formula, space group, case, method, result
InHgCsCl₆, "P312, no. 149", -, DFT-HSE06, theoretical smallest direct gap 4.197 eV; shear modulus (Hill average) 4.54 GPa; Young's modulus (Hill average) 12.60 GPa; elastic constant C11 30.13 GPa; elastic constant C12 19.40 GPa; elastic constant C13 13.90 GPa
Sn₄SiCGe₄, "P1, no. 1", under 3 GPa, DFT-r2SCAN, theoretical smallest direct gap 0.336 eV
Bi₂O₂ClBr, -, "2D sheet, under an in-plane biaxial strain of +1%", GLLB-SC, theoretical smallest direct gap 5.056 eV
C₆H₁₀O₆, "C2, no. 5", under 2 GPa, ωB97X, theoretical smallest direct gap 11.52 eV
CS₁₄, "R-3m, no. 166", under 1.5 GPa, r2SCAN0, theoretical smallest direct gap 4.307 eV
ScCl₃, "P2₁/c, no. 14", under 8 GPa, evGW0@PBEsol, theoretical smallest direct gap 5.477 eV
Ge7S5SeTe, R3m, -, DFT-HSE06, theoretical smallest direct gap 0.950 eV
Sc4As2Se3, C2/m, +1.5% uniaxial strain along [010], DFT-PBEsol, theoretical smallest direct gap 0.521 eV
BaSi7P10, P1, +0.8% biaxial strain in the (001) plane, DFT-HSE06, "theoretical smallest direct gap 1.505 eV; energy relative to the unstrained cell 1.145 meV/atom; mean in-plane stress, positive in tension 1.121 GPa"
Hg3Mg5S7Se, P3m1, -2% biaxial strain in the (0001) plane, PBE0@PBE, theoretical smallest direct gap 2.168 eV
Sn₂SeTe, -, 2D sheet, HSE12s, theoretical smallest direct gap 1.213 eV; hole mass (harmonic mean over directions) 0.186 m_e
HfZr₂S₂Se₄, "P3m1, no. 156", "ε_biax = +1.5% in the (0001) plane, all other strains zero", vdW-DF-cx, theoretical smallest direct gap 1.034 eV
SnBaF₆, "Fm-3m, no. 225", "ε_biax = +1.6% in the (111) plane, all other strains zero", GW (G₀W₀@r2SCAN), theoretical smallest direct gap 10.34 eV
WSrBa₂O₆, "C2/m, no. 12", "(010) biaxial strain, ε = +0.75%", DFT-HSE06, "theoretical smallest direct gap 4.453 eV; energy relative to the unstrained cell 0.908 meV/atom; mean in-plane stress, positive in tension 1.437 GPa"
Li₂CN₂, "I4/mmm, no. 139", -, HSE06@PBE, theoretical smallest direct gap 4.830 eV
La₂MgGeO₆, "R-3, no. 148", "(0001) biaxial strain, ε = -1%", DD-PBE0, theoretical smallest direct gap 6.627 eV